compound, symmetry, system, method, remark, result
diamond cubic silicon, -, "(F(i)–Bi(Si)) defect complex, q = 0, C3v", PBEsol at r2SCAN's lattice, -, F-Si bond distance at the defect in the 64-site cell with one k-point 1.746 angstrom
quartz (silica), "P3_221, no. 154", "(F(O)–F(O)) defect complex, C1 geometry, q = 0", DFT (r2SCAN), the structure may be metastable in r2SCAN, shortest F–Si bond length at the defect 1.573 angstrom; 2nd-shortest F-Si bond distance at the defect site 1.598 angstrom; net integrated spin magnetization 0 μ_B
4H-silicon carbide, "P6_3mc, no. 186", "(N(C)–F(C)) defect complex, 4H polytype, 0 charge state, C1 symmetry", PBEsol at r2SCAN's lattice, -, shortest F–Si bond length at the defect 1.663 angstrom; mean separation of the defect's nitrogen atom from 3 neighbouring silicon atoms 1.776 angstrom
disilicon dinitride oxide, "Cmc2_1, no. 36", "F(O), C1 geometry, q = -1", RPBE at r2SCAN's lattice, -, length of the defect's F-Si bond 1.799 angstrom
hafnon (hafnium silicate), -, "(Ti(Hf)–F(O)) defect complex, Cs-symmetric defect, net charge +1", PBEsol at r2SCAN's lattice, -, length of the defect's F-Si bond 1.662 angstrom